Simulation summary

V8Ni [I4/mmm] / PBEsol / formation energy -0.1 eV/atom
cadmium diarsenide [I4_122, no. 98] / HSE06 / calculated widest gap near the Fermi level 0.953 eV / calculated gap between filled and empty levels 0.953 eV; vs expt.: band gap 1.0 eV (298 K)